Simulation summary

Zn substituting for Co in CsCo2Se2 (I4/mmm) (10% Zn) was studied in r2SCAN meta-GGA, where its unit-cell parameter a equals 3.946 Å, its unit-cell edge length c equals 15.32 Å, its average distance from the dopant site to its 4 nearest neighbors equals 2.479 Å and its change in average atomic volume equals 1.591 %.
Ga substituting for Ni (next to 4 Fe and 8 Ni) in Fe4Pt4Ni5 (P-1) (1 in 10) was studied in DFT (PBEsol), where its unit-cell parameter a equals 3.638 Å, its unit-cell parameter b equals 6.906 Å, its unit-cell edge length c equals 6.907 Å, its average distance from the dopant site to its 12 nearest neighbors equals 2.550 Å and its change in average atomic volume equals 0.625 %.
Within DFT (PBEsol), a slab cut parallel to the (10-10) plane of B6MgSc2 (t_film ≈ 14 Å, surface ∥ parent {11-20}_hex) is found to have a unit-cell parameter a of 3.486 Å, a unit-cell parameter b of 5.379 Å, a mean nearest-neighbor separation of 1.972 Å and a distance between the outermost atomic planes of 12.60 Å.
Cr4MoNb (F-43m) was studied in r2SCAN meta-GGA, where its unit-cell parameter a equals 6.841 Å.
Au substituting for Pd in Ir2PdW (P-6m2) (+0.75% equibiaxial strain parallel to (0001), Au doping level 11.1%) was studied in DFT (PBEsol), where its unit-cell parameter a equals 2.775 Å, its unit-cell edge length c equals 8.871 Å, its average distance from the dopant site to its 12 nearest neighbors equals 2.805 Å and its change in average atomic volume equals 0.244 %.
Within r2SCAN meta-GGA, Cd substituting for In (10-fold site) in BaIn9Rh2 (P6/mmm) (on 1 of 18 sublattice sites) is found to have a unit-cell parameter a of 8.891 Å, a unit-cell edge length c of 4.292 Å, an average distance from the dopant site to its 10 nearest neighbors of 3.143 Å and a change in average atomic volume of -0.363 %.
Within r2SCAN meta-GGA, Ge substituting for Si (next to 5 Ni and 4 Pt) in PtNi3Si2 (P4mm) (1 in 8) is found to have a unit-cell parameter a of 3.497 Å, a unit-cell edge length c of 5.951 Å, an average distance from the dopant site to its 9 nearest neighbors of 2.477 Å and a change in average atomic volume of 1.010 %.
Within r2SCAN meta-GGA, Pt substituting for Ru (site 1 of 2) in Al6CoRh2Ru3 (C2/m) (on 1 of 6 sublattice sites) is found to have a unit-cell parameter a of 7.248 Å, a unit-cell parameter b of 12.56 Å, a unit-cell edge length c of 4.186 Å, an average distance from the dopant site to its 8 nearest neighbors of 2.617 Å and a change in average atomic volume of 0.443 %.